Computed values

CrNiRuAl (F-43m) / DFT (r2SCAN) / reflectance at 450 nm 55 % / reflectance at 550 nm 51 % / reflectance at 633 nm 53 % / reflectance at 650 nm 54 %
Ca8PtIn2 (C2/m) / DFT (r2SCAN) / free-carrier plasma energy without interband screening 2.08 eV / lowest bare plasma energy over all polarisations 1.88 eV / lowest plasmon excitation energy 10.42 eV / quasi-static Q_LSPR (−ε1/ε2) at 633 nm 0.48 / solar absorptance αs (opaque) 43 % / light transmittance τv of a 10 nm layer 38 %
Zr3MoRh2 (P4/mmm) / DFT (r2SCAN) / interband imaginary permittivity ε″ at 0.5 eV 73 / interband imaginary permittivity ε″ at 0.75 eV 59 / interband imaginary permittivity ε″ at 1 eV 47 / interband imaginary permittivity ε″ at 1.25 eV 37 / interband imaginary permittivity ε″ at 1.5 eV 28 / interband imaginary permittivity ε″ at 2 eV 24
PtSn4-type IrSn4 / DFT (r2SCAN) / second-order elastic constant C44 43.1 GPa / second-order elastic constant C55 48.8 GPa / second-order elastic constant C66 49.6 GPa